First-principles data

B2GP-PLYP-D3(BJ)//ωB97X-D3(BJ) gives electron-impact ion-pair formation from gas-phase CoOF giving CoF⁺ and O⁻ (remark: not checked against measurements) a reaction threshold energy from thermochemistry at 0 K of 11.87 eV. ωB97M-V//ωB97X-D3(BJ) predicts that electron-attachment-induced OH loss from gas-phase VO(OH)3 giving VO(OH)2⁻ (remark: not checked against measurements; unsure, as CCSD(T) disagrees) has a reaction threshold energy from thermochemistry at 0 K of 2.48 eV. PBE0-D3(BJ)//ωB97X-D3(BJ) gives the gas-phase dissociative electron attachment e⁻ + SbF2 → SbF⁻ + F (remark: not checked against measurements) a reaction threshold energy from thermochemistry at 0 K of 3.13 eV. r2SCAN ΔSCF predicts that an interstitial H atom in cubic Sc2O3 (charge -1, atom: Sc with 6 O at 2.07 to 2.26 Å and 1 H at 2.10 Å, 2.1 Å from the defect) (remark: such values missed their lab check, which had only other elements) has a ΔE_B(Sc 2p) relative to the same site in the perfect lattice of -0.39 eV, a ΔE_B(Sc 2p) relative to the perfect-crystal Sc site average of -0.41 eV, an initial-state component of the scandium 2p XPS chemical shift, referenced to the same crystallographic site in the defect-free host of -0.19 eV and a screening contribution to the Sc 2p binding-energy shift with respect to the corresponding site in the pristine crystal of -0.20 eV.